DFT results

Compound	Space group	Theory	Result
Y2Ag2In3	C2/m, No. 12	r2SCAN	volume 23.4 Å3/atom
NbAuZn2	P4/mmm, No. 123	r2SCAN	closest Au–Zn contact distance 2.74 angstrom; closest Nb–Zn contact distance 2.83 angstrom